DFT results

TiSe3 (P21/m); r2SCAN+D3(BJ); a-axis lattice constant 5.312 Å; unit cell dimension b 3.544 Å; lattice constant c 9.243 Å
SrNiGa3 (I4mm), (100) surface, 6.4 Å film; r2SCAN meta-GGA; density of states within about 0.2 eV of the Fermi energy 0.627 states/eV per atom
La4SeS3O4 (Cm); vdW-DF2 (remark: doubtful); reciprocal of the direction-averaged inverse hole effective mass 0.683 m₀
(110)-oriented RuRhZnSn surface (F-43m), 8.7 Å thick film; PET-OMAD-S (machine-learned potential); surface energy per unit area 1.6 J/m2
Ag3Hg2In3Te6Se2 (P1); r2SCAN+D4; formation energy per atom -0.3 eV per atom
CoAlSi (F-43m); SOGGA; density of states within about 0.4 eV of the Fermi energy 0.643 states/eV per atom
wurtzite-stannite Cu2CdSiS4, Nb substituting for Cd (Nb(Cd)), 1 of 4 replaced; HSE06 hybrid DFT; a-axis lattice constant 7.631 Å; unit cell dimension b 6.509 Å; lattice constant c 6.239 Å; average of the 4 shortest interatomic distances from the doping site 2.461 Å; relative change in volume per atom -0.624 %
Pb8S5SeTe2 (P2/m), neutral Te-on-S antisite (site 3 of 3), 32-atom cell; r2SCAN meta-GGA; average outward relaxation of the first-neighbor shell around the defect 0.138 Å; displacement d_max of the most displaced host atom 0.146 Å
Au2Al, film with its surfaces parallel to the (110) planes, thickness ~10 Å, Hg replacing the outermost Au atoms; SCAN+rVV10 (remark: doubtful); density of states within about 0.2 eV of the Fermi energy 0.254 states/eV per atom
BaYAg2 (P4/mmm); MS-PBEl; density of states within about 0.2 eV of the Fermi energy 0.845 states/eV per atom; mean carrier speed at the Fermi energy 4.246 10⁵ m/s
Li2PdI6 (P-31m); HSE06+D3; calculated band gap Eg 1.4 eV
SrHfB2C2 (P-3m1), P substituting for C (P(C)), 1 of 8 replaced; MACE-MPA-0 (machine-learned potential); substitutional energy 0.0 eV